DFT results

Calculations on Pd on Hf's site in monoclinic HfO2 (P21/c) (net spin 1 μB at charge -1 and 0 μB at charge -2, in a metastable form at charge -2) with HISS (remark: a lower electronic state was found; such values missed their lab check) yield a relaxation energy (charge -1, from the geometry of charge -2) of 1.16 eV, a Huang Rhys factor (charge -1, from the geometry of charge -2) of 27, an effective phonon energy (charge -1, along the -1/-2 configuration coordinate) of 37 meV, a relaxation energy (charge -2, from the geometry of charge -1) of 1.20 eV, a Huang Rhys factor (charge -2, from the geometry of charge -1) of 30 and an effective phonon energy (charge -2, along the -1/-2 configuration coordinate) of 34 meV.